With HSE, we obtain for Ir at an interstitial site in α-Al2O3 (charge 0, spin 1/2, about C1 symmetry, nucleus: Ir with 5 O at 2.01 to 2.48 Å and 1 Al at 2.18 Å, part of the defect and with the most spin) (remark: transition-metal guests' couplings missed their lab check; this charge is never the stable one; much of the isotropic part may be the PAW potential's error; the PAW potential made test molecules' isotropic parts too large; the orbital term is left out, and may be large; the isotropic part lacks core polarization; in a test radical the isotropic part was over 25% off the all-electron value) an isotropic hyperfine constant a_iso of iridium-193 of -200 MHz.